formula, case, method, remark, "activation energy for permeation, from the gas phase to the top of the easiest path through the glass (median of 5 cells) [eV]", "ZPE-corrected permeation barrier (highest point on the lowest-barrier path through the glass, relative to the free gas, median of 5 cells) [eV]", "5-cell median of the bottleneck energy on the easiest diffusion path through the glass, relative to the most stable site [eV]", "ZPE-corrected diffusion barrier (highest point on the lowest-barrier path through the glass, relative to the most stable site, median of 5 cells) [eV]"
low-density a-SiO2, one CO2 molecule, r2SCAN+rVV10, "not checked against measurements; the glass is a bond-switching model; in some cells what the saddle joins is unconfirmed, or a lower path may be missing, or the top is approximate, as no saddle converged, or one of the path's saddles is unconfirmed, so the barrier may be too low", -0.28, -0.25, 0.18, 0.19